Relaxed structures from a DFT study of Rh on Sn's site in SnO2 (P42/mnm)

They can include metastable forms, forms that only their symmetry keeps from distorting, and reference structures, such as a clean host or a free molecule. Many lattices were held, and may come from another functional. Learned potentials proposed many of the starting structures, and made any amorphous part.

A supercell with the defect (80 O, 1 Rh and 39 Sn atoms, net moment 1 μB), relaxed in HSE06:
120
Lattice="9.5191 -4.7596 -6.4013 -4.7596 -9.5191 6.4013 -9.5191 4.7596 -6.4013" pbc="T T T"
O 0.899 -0.901 -11.246
O 1.44 -3.291 -9.608
O -1.457 -1.455 -9.593
Sn 0 -0.001 -9.622
O -3.284 1.45 -9.606
O -3.84 -5.689 -7.997
O -0.935 -3.848 -7.998
O 3.831 -3.837 -8.005
Sn -2.387 -2.378 -7.999
Sn 2.369 -2.38 -8.002
O -3.844 -0.918 -7.999
O 0.917 -0.921 -8.007
O -5.685 0.933 -8.007
O -3.364 -8.125 -6.401
O -1.486 -6.253 -6.401
O 3.301 -6.216 -6.401
Sn -4.763 -4.759 -6.401
Sn -0.016 -4.772 -6.401
Sn 4.755 -4.752 -6.401
O -3.306 -3.302 -6.401
O 1.447 -3.307 -6.401
O 6.207 -3.294 -6.401
O -6.223 -1.452 -6.401
O -1.461 -1.459 -6.402
Sn -4.768 0.014 -6.401
Sn 0 0 -6.402
O -8.054 1.446 -6.401
O -3.297 1.462 -6.401
O -5.658 -8.619 -4.846
O -0.93 -8.609 -4.804
O 3.846 -8.594 -4.803
Sn -7.122 -7.154 -4.809
Sn -2.403 -7.168 -4.799
Sn 2.38 -7.139 -4.801
Sn 7.163 -7.112 -4.799
O -3.84 -5.69 -4.805
O 0.914 -5.685 -4.803
O 5.689 -5.67 -4.804
O -5.675 -3.834 -4.797
O -0.935 -3.847 -4.805
O 3.831 -3.837 -4.797
Sn -7.139 -2.38 -4.8
Sn -2.387 -2.378 -4.803
Sn 2.369 -2.381 -4.8
O -8.604 -0.926 -4.797
O -3.844 -0.918 -4.804
O 0.917 -0.921 -4.795
O -5.686 0.933 -4.797
Sn -7.157 2.394 -4.809
O -1.475 -10.97 -3.205
Sn 0 -9.525 -3.199
Sn 4.769 -9.517 -3.202
O -3.303 -8.064 -3.192
O 1.46 -8.064 -3.202
O 6.223 -8.054 -3.207
O -6.2 -6.229 -3.207
O -1.464 -6.225 -3.207
O 3.3 -6.215 -3.203
Sn -9.519 -4.765 -3.202
Sn -4.75 -4.757 -3.2
Sn -0.01 -4.762 -3.202
Sn 4.759 -4.754 -3.199
O -8.06 -3.304 -3.199
O -3.296 -3.294 -3.195
O 1.44 -3.29 -3.194
O -10.983 -1.465 -3.195
O -6.219 -1.455 -3.199
O -1.456 -1.455 -3.21
Sn -9.529 -0.003 -3.199
Sn -4.76 0.006 -3.202
Sn 0 0 -3.182
O -3.284 1.45 -3.197
Sn 2.397 -11.914 -1.592
O 0.926 -10.452 -1.604
O -5.677 -8.598 -1.606
O -0.916 -8.602 -1.597
O 3.844 -8.593 -1.604
Sn -7.128 -7.139 -1.601
Sn -2.373 -7.141 -1.598
Sn 2.38 -7.139 -1.601
O -8.591 -5.683 -1.604
O -3.825 -5.671 -1.596
O 0.916 -5.685 -1.604
O -10.449 -3.849 -1.597
O -5.673 -3.834 -1.598
O -0.919 -3.829 -1.596
Sn -11.922 -2.407 -1.602
Sn -7.14 -2.38 -1.6
Sn -2.357 -2.352 -1.603
Sn 2.363 -2.365 -1.592
O -8.606 -0.926 -1.598
O -3.83 -0.91 -1.597
O 0.898 -0.9 -1.556
O -1.463 -10.981 0
O 3.294 -10.965 0
Sn 0.009 -9.533 0
O -3.299 -8.06 0
O 1.463 -8.067 0
O -10.966 -6.226 0
O -6.206 -6.212 0
O -1.453 -6.217 0
Sn -9.515 -4.767 0
Sn 0.003 -4.76 0
Sn -4.744 -4.747 0
O -8.061 -3.303 0
O -3.273 -3.265 0
O -1.395 -1.393 0
Rh 0 0 0
O 0.926 -10.453 1.605
O -5.677 -8.599 1.606
O -0.916 -8.601 1.597
Sn -7.128 -7.139 1.601
Sn -2.373 -7.141 1.598
O -8.59 -5.683 1.604
O -3.825 -5.671 1.596
O -0.919 -3.829 1.596
O -1.477 -10.968 3.205
O -3.303 -8.064 3.192
O -6.199 -6.229 3.207
O -5.659 -8.62 4.845
